Computed values

tetragonal barium lanthanum selenide BaLa2Se4 (I-42d, No. 122) by r²SCAN+rVV10 -> Bader volume averaged over Ba sites 24.9 Å3, Bader volume averaged over La sites 22.1 Å3, Bader volume averaged over Se sites 32.3 Å3